Q: What does r2SCANh give for monoclinic TlCuZn₁₀S₁₂ (Cm, No. 8)?
A: The formation energy is -0.89 eV/atom.